Calculated properties

Crystal & System & Theory & Remark & Result \\
\hline
amorphous Si3N4 & reaction Si-N + NH3 → Si-NH2 + H-N of one molecule with one Si-N bond, at one 1.74 Å bond picked as typical, with the attacked Si bonded to 4 N, and the leaving N to 3 Si at angles of 109° and 130° to the bond & r²SCAN on r²SCAN+rVV10 geometries & the same calculation in r2SCAN+rVV10 missed its lab check on reaction energies; a learned potential made the glass; other bonds change too; the attacked bond doesn't fully break & ΔE$_{rxn}$ (vs. free molecule + empty glass, negative = favourable) 1.93 eV \\
gaseous RhO(OH)2 & name: dihydroxooxorhodium & r²SCAN-D4//ωB97X-D3(BJ) & not checked against measurements & vertical IP 9.84 eV; vertical first electron affinity 1.42 eV \\